Computed values

Calculations on RhPtAl2 (P4/mmm) with MACE-MPA-0 (machine-learned potential) yield a minimum optical phonon frequency ω_min at the Γ point (imaginary modes negative) of 71.03 cm^-1.

With PET-OMat-S (machine-learned potential), we obtain for ordered Hg0.25Cd0.75O (Pmmm, orthorhombic) (uniaxial strain ε = +1.5% along [010]) a minimum optical phonon frequency ω_min at the Γ point (imaginary modes negative) of 63.34 cm^-1.

With HSE06, we obtain for TiNb5 (Cmmm, orthorhombic) (under 7.5 GPa) a minimum optical phonon frequency ω_min at the Γ point (imaginary modes negative) of 55.01 cm^-1.

Calculations on CrCo2Al (Fm-3m) (+1% biaxial strain in the (001) plane) with r2SCAN yield a minimum optical phonon frequency ω_min at the Γ point (imaginary modes negative) of 242.1 cm^-1.

Calculations on Ag2CdGeSeTe3 (Cm, monoclinic) (uniaxial strain ε = -1% along [100]) with PBEsol yield a minimum optical phonon frequency ω_min at the Γ point (imaginary modes negative) of 26.82 cm^-1.

Calculations on ordered Ga0.75Al0.25As0.5Sb0.5 (P3m1, trigonal) ((11-20)-plane biaxial strain: -3%) with PBEsol yield a minimum optical phonon frequency ω_min at the Γ point (imaginary modes negative) of 29.94 cm^-1.

With PBEsol, we obtain for Li2YO6I (R-3, rhombohedral) a minimum optical phonon frequency ω_min at the Γ point (imaginary modes negative) of 157.4 cm^-1, an average electronic part of the relative permittivity of 3.726, a n_avg (long-wavelength limit, mean over directions) of 1.930 and a linear birefringence (e-ray index minus o-ray index) of 0.031.

Calculations on langasite-type Ca3Ga3Si2TaO14 with r2SCAN yield a minimum optical phonon frequency ω_min at the Γ point (imaginary modes negative) of 46.45 cm^-1, an average electronic part of the relative permittivity of 3.275, a n_avg (long-wavelength limit, mean over directions) of 1.810 and a linear birefringence (e-ray index minus o-ray index) of 0.068.

With vdW-DF-cx, we obtain for RbCN (Pmmn, orthorhombic) a minimum optical phonon frequency ω_min at the Γ point (imaginary modes negative) of 38.99 cm^-1.

Calculations on Zr2PtS3Se3 (P3m1, trigonal) with rVV10 yield a minimum optical phonon frequency ω_min at the Γ point (imaginary modes negative) of 24.15 cm^-1.

With PBEsol, we obtain for CuCd2GaSe4 (I-4, tetragonal) a minimum optical phonon frequency ω_min at the Γ point (imaginary modes negative) of 46.46 cm^-1.

Calculations on La2CrMoO8 (C2, monoclinic) (uniaxial strain ε = +2% along [001]) with r2SCAN yield a minimum optical phonon frequency ω_min at the Γ point (imaginary modes negative) of 78.88 cm^-1.

With HSE06, we obtain for Rb2TaSI5 (I4mm) (on the lattice of Rb2TaSBr5) a minimum optical phonon frequency ω_min at the Γ point (imaginary modes negative) of -29.07 cm^-1.

Calculations on Ta4ZnPd5 (Cmmm) with PBEsol yield a minimum optical phonon frequency ω_min at the Γ point (imaginary modes negative) of 75.74 cm^-1.

With PET-OMAD-S+D3(BJ) (machine-learned potential), we obtain for CdI2-type SiS2 (P-3m1) (+1.5% uniaxial strain along [11-20]) a minimum optical phonon frequency ω_min at the Γ point (imaginary modes negative) of 252.0 cm^-1.

With PET-MAD-S 1.6 (machine-learned potential), we obtain for ordered Ga0.2Al0.8P0.2As0.8 (Imm2, orthorhombic) a minimum optical phonon frequency ω_min at the Γ point (imaginary modes negative) of 76.17 cm^-1.

Calculations on Ti3Ga (P63/mmc, hexagonal) (keeping the Ti3Sn lattice) with PBEsol yield a minimum optical phonon frequency ω_min at the Γ point (imaginary modes negative) of 124.2 cm^-1.

With MACE-MPA-0 (machine-learned potential), we obtain for MgPb2Sn2S5 (Imm2, orthorhombic) (keeping the MgPb2Sn2Se5 lattice) (remark: doubtful: the cells may differ in a second way, such as a distortion that only some of them made, so their differences needn't come from the stated change) a minimum optical phonon frequency ω_min at the Γ point (imaginary modes negative) of -151.4 cm^-1.

With rVV10, we obtain for ottemannite Sn2S3 (Pnma) a minimum optical phonon frequency ω_min at the Γ point (imaginary modes negative) of 29.92 cm^-1.

Calculations on MgMoN2 (P63/mmc, hexagonal) ((10-10)-plane biaxial strain: +1.5%) with r2SCAN+D3(BJ) yield a minimum optical phonon frequency ω_min at the Γ point (imaginary modes negative) of 117.6 cm^-1, an average electronic part of the relative permittivity of 11.14 and a n_avg (long-wavelength limit, mean over directions) of 3.337.

With HSE06, we obtain for FeNi3Al4 (P4/mmm, tetragonal) ((100)-plane biaxial strain: +2.4%) a minimum optical phonon frequency ω_min at the Γ point (imaginary modes negative) of 119.2 cm^-1.

With r2SCAN, we obtain for Mg2CdZn2O5 (R3m) a minimum optical phonon frequency ω_min at the Γ point (imaginary modes negative) of 45.37 cm^-1.

With r2SCAN, we obtain for Zn2Y6Ga3Si (I4mm, tetragonal) (keeping the Mg2Y6Ga3Si lattice) a minimum optical phonon frequency ω_min at the Γ point (imaginary modes negative) of 66.72 cm^-1.

With PBEsol, we obtain for YSc5WO12 (P1, triclinic) ((001)-plane biaxial strain: +1%) a minimum optical phonon frequency ω_min at the Γ point (imaginary modes negative) of 117.0 cm^-1, an average electronic part of the relative permittivity of 5.157 and a n_avg (long-wavelength limit, mean over directions) of 2.271.

With PBEsol, we obtain for Ni2CuIn (Fm-3m, cubic) a minimum optical phonon frequency ω_min at the Γ point (imaginary modes negative) of 166.7 cm^-1.

Calculations on NaH3N3C3O3Cl (R3m, rhombohedral) with PBEsol yield a minimum optical phonon frequency ω_min at the Γ point (imaginary modes negative) of 54.55 cm^-1, an average electronic part of the relative permittivity of 2.347, a n_avg (long-wavelength limit, mean over directions) of 1.532 and a linear birefringence (e-ray index minus o-ray index) of -0.251.

Calculations on K2CuIrH6 (P-3m1, trigonal) with HSE06 yield a minimum optical phonon frequency ω_min at the Γ point (imaginary modes negative) of -31.88 cm^-1.

Calculations on SrBa2Zn2Ga2 (R-3m, rhombohedral) with PBEsol yield a minimum optical phonon frequency ω_min at the Γ point (imaginary modes negative) of 34.96 cm^-1, a phonon-induced electrical resistivity parallel to the basal plane at room temperature of 82.03 uOhm cm, a phonon-induced electrical resistivity in the c direction at room temperature of 174.4 uOhm cm, a total EPC strength λ of 0.449 and an electronic mean free path at room temperature of 3.620 nm.

Calculations on wurtzite ZnO ((10-10)-plane biaxial strain: -2.4%) with LDA yield a minimum optical phonon frequency ω_min at the Γ point (imaginary modes negative) of 79.44 cm^-1.

Calculations on ordered Hg0.6Zn0.4Te (I-4m2, tetragonal) with LDA yield a minimum optical phonon frequency ω_min at the Γ point (imaginary modes negative) of 20.55 cm^-1.

With optB88-vdW, we obtain for Cs2AgRhCl6 (P-3m1, trigonal) a minimum optical phonon frequency ω_min at the Γ point (imaginary modes negative) of 41.82 cm^-1.

Calculations on ordered Ta0.8Nb0.2 (R-3m, rhombohedral) with HSE06 yield a minimum optical phonon frequency ω_min at the Γ point (imaginary modes negative) of 98.16 cm^-1.